First-principles data

At the r²SCAN level, Mg$_{2}$ZrTi in P4mm shows a volume of 21.3 Å³/atom.

According to r²SCAN+rVV10 shifted to the HSE06 gap, KLuGeSe3 in P21/m has a calculated onset above band gap of 0.15 eV, an onset of direct absorption at 10 per μm of 2.17 eV, a direct absorption at 589 nm of 3.8 per μm and an efficiency of an ideal solar cell 0.5 μm thick by direct absorption of 25.8 %.

At the r²SCAN+U shifted to the HSE06 gap level, Rb$_{2}$MnF$_{6}$ in Fm$\bar{3}$m shows a refractive index at long wavelengths of 1.52, an electronic permittivity of 2.30, a refractive index at 589 nm of 1.53, a Abbe number of 47, an onset of direct absorption at 1 per μm of 5.97 eV and a calculated onset above band gap of 0.23 eV. As measured, Rb2MnF6 (hexagonal, K2MnF6 type, P63mc) has a refractive index of 1.5 (approximate, mean of weakly birefringent crystal).

At the r²SCAN level, Zr$_{2}$Ru in I4/mmm shows a resistivity times mean free path along worst axis of 20.6 ×10⁻¹⁶ Ω m².